First-principles data

LAK on r²SCAN geometries gives an H atom (neighbours Ga at 1.80 Å (which has 4 O), In at 1.84 Å (4 O); nearest O at 2.30 and 2.43 Å) at an O vacancy holding one H (charge +1; as H on metal; the missing O was bonded to 1 In and 2 Ga; nearest metals Ga at 1.6 Å, In at 2.1 Å, Ga at 2.1 Å, In at 3.5 Å and Ga at 3.7 Å) in amorphous ternary oxide containing indium and gallium in a mole ratio of 1 to 1 (remark: such values missed their lab check, which had only other elements; a learned potential made the glass) an electric quadrupole coupling constant C_Q of the ²H nucleus of 0.046 MHz and a quadrupolar asymmetry of 0.62.